Calculated properties

We ran r2SCAN on r2SCAN+rVV10 geometries on a surface O atom (bonded to 3 Zr, and to Si of the adsorbate; 0.9 Å below the adsorbate-free surface's top heavy atom) beside the adsorbed product of the step O-H* + SiH2Cl2 → O-SiH2Cl* + HCl on hydroxylated monoclinic ZrO2(-111), with 4.5 bridging OH per nm² (coverage 0.75 per nm²) (remark: the product may have lower forms) and found that its Bader charge of O (ground state) is -1.50 e and its Bader charge of O (with the core hole, counting its charge) is -0.91 e.

When the complex formed by a Si-for-Hf substitution and a Ba-for-Hf substitution (SiHf–BaHf) in baddeleyite-type HfO2 (q = -2) is calculated with r2SCAN meta-GGA, the Bader charge of O (one atom 3.2 Å from the defect's centre, the higher in value of 2 sorts there) is -1.33 e, the Bader charge of O (one atom 3.3 Å from the defect's centre) is -1.33 e, the Bader charge of O (one atom 3.4 Å from the defect's centre) is -1.29 e, the Bader charge of O (one atom 3.5 Å from the defect's centre, the lower in value of 2 sorts there) is -1.48 e, the Bader charge of O (one atom 3.5 Å from the defect's centre, the higher in value of 2 sorts there) is -1.28 e and the Bader charge of O (one atom 3.6 Å from the defect's centre) is -1.28 e.

When an O atom (bonded to 3 Al at 1.75 to 1.94 Å; 2.4 Å from the defect's centre; 3.0 Å into the amorphous Al2O3 from the electrode's outer plane) at an O vacancy (1.2 Å outside the electrode's outer plane) in a stack of metal-insulator-metal stack (amorphous Al2O3, Mo(110) electrodes, O excess of 6.2 atoms/nm²) is calculated with r2SCAN meta-GGA (remark: one small model of the interface; the stack has a lower, rebuilt form), the Bader charge of O (ground state) is -1.72 e and the gain of electrons on the atom with a core hole (in the bands within about 1 eV of the Fermi level) is -0.01.

We ran r2SCAN on r2SCAN+rVV10 geometries on a surface O atom (bonded to H and 2 Al, and to In of the adsorbate; donating an H bond to O; level with the adsorbate-free surface's top heavy atom) beside intact adsorbed In(NMe2)3 on (0001)-oriented α-Al2O3 with its surface hydroxylated to 15.3 bridging OH per nm² (at a coverage of 0.73/nm²) and found that its Bader charge of O (ground state) is -1.46 e and its Bader charge of O (with the core hole, counting its charge) is -1.12 e.

When a Sr-for-La substitution (SrLa) in hexagonal La2O3 [P-3m1] (q = -1) is calculated with r2SCAN meta-GGA, the Bader charge of O (mean over 3 atoms 2.4 Å from the defect's centre) is -1.38 e, the Bader charge of O (one atom 2.6 Å from the defect's centre) is -1.38 e, the Bader charge of O (mean over 2 atoms 2.8 Å from the defect's centre) is -1.45 e, the Bader charge of O (one atom 2.9 Å from the defect's centre) is -1.45 e, the Bader charge of O (one atom 3.6 Å from the defect's centre) is -1.37 e and the Bader charge of La (mean over 6 atoms 3.8 Å from the defect's centre) is 2.07 e.

When an O atom (in C2HF3O2; bonded to H and C; donating an H bond to O) of reacted CF3COOH (turned into C3H4F3O2 (with CH3 from the slab, on Si)) on amorphous SiO2 terminated with 2.1 OSiMe3 and 2.1 OH per nm² (at a coverage of 0.69/nm²) is calculated with r2SCAN on r2SCAN+rVV10 geometries (remark: one small patch, and a learned potential made the glass; the surface is metastable, as it has a lower form; other products may be lower), the Bader charge of O (ground state) is -1.18 e, the Bader charge of O (with the core hole, counting its charge) is -0.73 e and the adsorbate's gain of Bader electrons with the core hole (which overstates the charge transfer) is 0.29.

We ran r2SCAN on r2SCAN+rVV10 geometries on a surface O atom (bonded to H and Zn, and to Al of the adsorbate; 0.2 Å above the adsorbate-free surface's top heavy atom) beside the adsorbed product of the step O-H* + AlMe2(OiPr) → O-AlMe(OiPr)* + CH4 on hydroxylated wurtzite ZnO(10-10) slab with surface densities of 3.0 terminal OH, 3.0 bridging OH and 3.0 H2O per nm² (at a coverage of 0.75/nm²) (remark: the product may have lower forms) and found that its Bader charge of O (ground state) is -1.43 e and its Bader charge of O (with the core hole, counting its charge) is -0.85 e.

We ran r2SCAN on r2SCAN+rVV10 geometries on an O atom (in C5MoO5; bonded to C; one of 5 alike) of reacted Mo(CO)6 (split into C5MoO5 (on Ge and Si) and CO (on Si)) on bare Si0.5Ge0.5(100), with buckled dimers (p(2×2)) (coverage 0.82 per nm²) (remark: one random arrangement of the alloy; other products may be lower; less sure, as electrons probably drifted into a level that the hole pulls down) and found that its Bader charge of O (with the core hole, counting its charge) is -0.71 e and its adsorbate's gain of Bader electrons with the core hole (which overstates the charge transfer) is 0.39.

When the complex formed by a vacant O site and an Y-for-Hf substitution (VO–YHf) in hafnon (HfSiO4) (q = +1) is calculated with r2SCAN meta-GGA, the Bader charge of O (one atom 3.3 Å from the defect's centre) is -1.48 e, the Bader charge of O (mean over 2 atoms 3.4 Å from the defect's centre) is -1.48 e, the Bader charge of Si (one atom 3.5 Å from the defect's centre) is 3.16 e, the Bader charge of O (one atom 3.5 Å from the defect's centre) is -1.52 e, the Bader charge of O (one atom 4.5 Å from the defect's centre) is -1.47 e and the Bader charge of Hf (one atom 4.8 Å from the defect's centre) is 2.70 e.

We ran r2SCAN on r2SCAN+rVV10 geometries on an O atom (in C12H9Co2O6; bonded to C; O-C 1.14 Å; one of 2 alike) of reacted dicobalt hexacarbonyl tert-butylacetylene (split into C12H9Co2O6 (on O and Ru) and H (on Ru)) on Ru(0001)-p(2×2)-O (θ = 1/4, hcp sites) (at a coverage of 0.57/nm²) (remark: other products may be lower) and found that its Bader charge of O (ground state) is -1.14 e, its Bader charge of O (with the core hole, counting its charge) is -0.71 e and its adsorbate's gain of Bader electrons with the core hole (which overstates the charge transfer) is 0.86.

We ran r2SCAN meta-GGA on Hg on Mg's site in MgO [Fm-3m] (charge 0) and found that its Bader charge of O (mean over 6 atoms 2.3 Å from the defect's centre) is -1.54 e, its Bader charge of Mg (mean over 9 atoms 3.0 Å from the defect's centre) is 1.67 e and its Bader charge of Mg (mean over 6 atoms 4.3 Å from the defect's centre) is 1.66 e.

We ran r2SCAN on r2SCAN+rVV10 geometries on an O atom (in CO; bonded to C, and to W of the surface) of the adsorbed product of the step Ni(CO)4 → Ni(CO)3* + CO* on clean W(110) (at a coverage of 0.88/nm²) (remark: the product may have lower forms) and found that its Bader charge of O (ground state) is -1.17 e, its Bader charge of O (with the core hole, counting its charge) is -0.77 e and its adsorbate's gain of Bader electrons with the core hole (which overstates the charge transfer) is 0.90.

We ran r2SCAN meta-GGA on Sr on Hf's site next to Ta on Hf's site in HfZrO4 [Pc] (polar orthorhombic phase, Hf and Zr in alternate (001) planes, charge -1) and found that its Bader charge of O (one atom 1.0 Å from the defect's centre) is -1.22 e, its Bader charge of O (one atom 2.3 Å from the defect's centre) is -1.30 e, its Bader charge of O (mean over 2 atoms 2.5 Å from the defect's centre) is -1.30 e, its Bader charge of O (mean over 2 atoms 2.6 Å from the defect's centre) is -1.33 e, its Bader charge of O (mean over 3 atoms 3.2 Å from the defect's centre) is -1.33 e and its Bader charge of Zr (one atom 3.3 Å from the defect's centre) is 2.65 e.

When an O atom (in C5O5W; bonded to C; O-C 1.13 Å) of the adsorbed product of the step W(CO)6 → W(CO)5* + CO* on clean Pt(111) (at a coverage of 0.94/nm²) is calculated with r2SCAN on r2SCAN+rVV10 geometries (remark: the program warned about the relaxation's electronic state; the product may have lower forms), the Bader charge of O (ground state) is -1.09 e.

When Au on Ti's site in rutile TiO2 [P42/mnm] (charge +1) is calculated with r2SCAN meta-GGA, the Bader charge of O (mean over 6 atoms 2.0 Å from the defect's centre) is -1.00 e, the Bader charge of Ti (mean over 2 atoms 3.0 Å from the defect's centre) is 2.35 e, the Bader charge of O (mean over 4 atoms 3.5 Å from the defect's centre) is -1.16 e, the Bader charge of O (mean over 3 atoms 3.6 Å from the defect's centre) is -1.16 e and the Bader charge of O (mean over 2 atoms 4.1 Å from the defect's centre) is -1.17 e.